## Cd1 Mg2 Se3 in #9
DD-RSH-CAM with spin-orbit coupling results
calculated excess of the least direct gap over the band gap by DD-RSH-CAM: 0.00 eV

## YAlSe3 in R3m
DD-RSH-CAM with spin-orbit coupling results
calculated excess of the least direct gap over the band gap by DD-RSH-CAM: 0.00 eV

## Cu2 Ge1 Mg1 Se4 in #82
DD-RSH-CAM with spin-orbit coupling results
calculated excess of the least direct gap over the band gap by DD-RSH-CAM: 0.00 eV

## La1 O6 Sb1 Ti1 in #149
DD-RSH-CAM with spin-orbit coupling results
calculated excess of the least direct gap over the band gap by DD-RSH-CAM: 0.19 eV